DFT results

crystal & symmetry & theory & remark & result \\
\hline
HgZnS$_2$ & P-6m2 & LDA & - & lowest ω$_{opt}$(Γ) (< 0 if imaginary) -170.0 cm-1 \\
YLuTa2O8 & P2 & PBE & doubtful: it includes the strain energy of another functional's geometry & formation energy -3.4 eV/atom \\